[rev-vdW-DF2] MgPbO2 (P4mm) (remark: doubtful: the cell and its end members may not have kept one structure): alloy formation enthalpy from the P4/nmm parent compounds PbO and MgO = 61.65 meV/atom